wurtzite GaN, antimony substituting for nitrogen (Sb_N), charge +2, spin 1, about C1 symmetry, nucleus: Ga with 3 N at 1.89 to 1.90 Å and 1 Sb at 2.51 Å, 2.51 Å from the atom with the most spin
functional: r2SCAN on HSE06 geometries
remark: the ground state is unsure; the isotropic part lacks core polarization; in a test radical the isotropic part was over 25% off the all-electron value
⁶⁹Ga isotropic hyperfine coupling: -59.3 MHz
b(⁶⁹Ga) (axial hf term, A∥ = a + 2b): 18.1 MHz

monoclinic Ga2O3, oxygen interstitial (O_i), charge -1, spin 1/2, about Ci symmetry, nucleus: Ga with 5 O at 1.86 to 2.00 Å, 2.0 Å from the atom with the most spin, mean of 2 alike
functional: hybrid DFT (HSE06)
remark: this charge is never the stable one; the isotropic part lacks core polarization
⁶⁹Ga isotropic hyperfine coupling: -81.0 MHz
b(⁶⁹Ga) (axial hf term, A∥ = a + 2b): -1.41 MHz